First-principles data

Within DFT-r2SCAN, Au-197 Mossbauer data on Y2Pd3AuGa4 (P-4m2, tetragonal) is found to have a quadrupolar splitting for Au of 0.09 mm/s.
Au-197 Mossbauer data on CaLaAuTe3 (Cmcm, orthorhombic) was studied in r2SCAN+rVV10, where its quadrupolar splitting for Au equals 0.90 mm/s, its main component V_zz of the EFG tensor at Au equals 7.41 ×10²¹ V/m² and its η of the EFG at Au equals 0.98.
Within r2SCAN+rVV10, Au-197 Mossbauer data on Rb2NiAuBr6 (I4/mmm, tetragonal) is found to have a quadrupolar splitting for Au of 0.04 mm/s, a main component V_zz of the EFG tensor at Au of 0.36 ×10²¹ V/m² and a η of the EFG at Au of 0.00.
Ir-193 Mossbauer data on LaZrIr2Zn (I-4m2, tetragonal) was studied in DFT-r2SCAN, where its quadrupolar splitting for Ir equals -3.91 mm/s, its main component V_zz of the EFG tensor at Ir equals -24.0 ×10²¹ V/m² and its η of the EFG at Ir equals 0.58.
The 197Au Mössbauer spectrum of SrNiAuSn2 (P4/nmm) was studied in DFT-r2SCAN, where its quadrupolar splitting for Au equals -0.60 mm/s, its main component V_zz of the EFG tensor at Au equals -5.63 ×10²¹ V/m² and its η of the EFG at Au equals 0.00.
Within DFT-r2SCAN, Ir-193 Mossbauer data on Rh2Ir (P-3m1, trigonal) is found to have a quadrupolar splitting for Ir of 0.65 mm/s, a main component V_zz of the EFG tensor at Ir of 4.23 ×10²¹ V/m² and a η of the EFG at Ir of 0.00.
Within r2SCAN+rVV10, Au-197 Mossbauer data on BaSrAu2Sb2 (P-3m1, trigonal) is found to have a quadrupolar splitting for Au of 4.38 mm/s, a main component V_zz of the EFG tensor at Au of 41.3 ×10²¹ V/m² and a η of the EFG at Au of 0.00.
Au-197 Mossbauer data on AuAs3Te4 (I4/mmm, tetragonal) was studied in r2SCAN+rVV10, where its quadrupolar splitting for Au equals 0.09 mm/s, its main component V_zz of the EFG tensor at Au equals 0.86 ×10²¹ V/m² and its η of the EFG at Au equals 0.00.
Au-197 Mossbauer data on Ba2AgAuZn (P21/m, monoclinic) was studied in DFT-r2SCAN, where its quadrupolar splitting for Au equals 2.75 mm/s, its main component V_zz of the EFG tensor at Au equals 24.7 ×10²¹ V/m² and its η of the EFG at Au equals 0.56.
Within DFT-r2SCAN, Au-197 Mossbauer data on Ba8PtAu2Zn (P2/m, monoclinic) is found to have a quadrupolar splitting for Au of 0.25 mm/s, a main component V_zz of the EFG tensor at Au of 2.28 ×10²¹ V/m² and a η of the EFG at Au of 0.57.
Au-197 Mossbauer data on CoAuGe2 (R-3m, rhombohedral) was studied in DFT-r2SCAN, where its quadrupolar splitting for Au equals -2.95 mm/s, its main component V_zz of the EFG tensor at Au equals -27.8 ×10²¹ V/m² and its η of the EFG at Au equals 0.00.
The 197Au Mössbauer spectrum of Ti2Pd3Au2 (C2/m) was studied in DFT-r2SCAN, where its quadrupolar splitting for Au equals -0.75 mm/s, its main component V_zz of the EFG tensor at Au equals -6.45 ×10²¹ V/m² and its η of the EFG at Au equals 0.78.
Within DFT-r2SCAN, Ir-193 Mossbauer data on Ca2IrAuC (P4/mmm, tetragonal) is found to have a quadrupolar splitting for Ir of -14.32 mm/s, a main component V_zz of the EFG tensor at Ir of -92.8 ×10²¹ V/m² and a η of the EFG at Ir of 0.00.
Within DFT-r2SCAN, Au-197 Mossbauer data on AgAu2Al2 (P4/mbm, tetragonal) is found to have a quadrupolar splitting for Au of 0.56 mm/s, a main component V_zz of the EFG tensor at Au of 5.21 ×10²¹ V/m² and a η of the EFG at Au of 0.31.
Au-197 Mossbauer data on Ba4AuI2Br (P2/m, monoclinic) was studied in r2SCAN+rVV10, where its quadrupolar splitting for Au equals -0.39 mm/s, its main component V_zz of the EFG tensor at Au equals -3.25 ×10²¹ V/m² and its η of the EFG at Au equals 0.95.
Within DFT-r2SCAN, Au-197 Mossbauer data on Sc3CuAu2Zn3 (P-62m, hexagonal) is found to have a quadrupolar splitting for Au of 2.12 mm/s, a main component V_zz of the EFG tensor at Au of 20.0 ×10²¹ V/m² and a η of the EFG at Au of 0.00.
Au-197 Mossbauer data on Na2CoAuH6 (P-3m1, trigonal) was studied in DFT-r2SCAN, where its quadrupolar splitting for Au equals -5.17 mm/s, its main component V_zz of the EFG tensor at Au equals -48.8 ×10²¹ V/m² and its η of the EFG at Au equals 0.00.
Within DFT-r2SCAN, Au-197 Mossbauer data on MgPt2Au (P4/mmm, tetragonal) is found to have a quadrupolar splitting for Au of -1.32 mm/s, a main component V_zz of the EFG tensor at Au of -12.5 ×10²¹ V/m² and a η of the EFG at Au of 0.00.
Ir-193 Mossbauer data on BaIr2B2 (Fddd, orthorhombic) was studied in DFT-r2SCAN, where its quadrupolar splitting for Ir equals 5.69 mm/s, its main component V_zz of the EFG tensor at Ir equals 36.2 ×10²¹ V/m² and its η of the EFG at Ir equals 0.34.
Within DFT-r2SCAN, the 197Au Mössbauer spectrum of Sc5Co2Au (I4/mcm) is found to have a quadrupolar splitting for Au of 0.03 mm/s.
Within DFT-r2SCAN, Au-197 Mossbauer data on NiCu4Au2 (I4/mmm, tetragonal) is found to have a quadrupolar splitting for Au of 2.12 mm/s, a main component V_zz of the EFG tensor at Au of 19.4 ×10²¹ V/m² and a η of the EFG at Au of 0.42.
Within DFT-r2SCAN, the 193Ir Mössbauer spectrum of LaIrPdP2 (P4/nmm) is found to have a quadrupolar splitting for Ir of -1.13 mm/s, a main component V_zz of the EFG tensor at Ir of -7.35 ×10²¹ V/m² and a η of the EFG at Ir of 0.00.
Au-197 Mossbauer data on Ba3Pd4Au4 (I-43m, cubic) was studied in DFT-r2SCAN, where its quadrupolar splitting for Au equals -3.31 mm/s, its main component V_zz of the EFG tensor at Au equals -31.2 ×10²¹ V/m² and its η of the EFG at Au equals 0.00.
The 197Au Mössbauer spectrum of Ca6RhAu2 (P-62m) was studied in DFT-r2SCAN, where its quadrupolar splitting for Au equals 0.16 mm/s, its main component V_zz of the EFG tensor at Au equals 1.54 ×10²¹ V/m² and its η of the EFG at Au equals 0.00.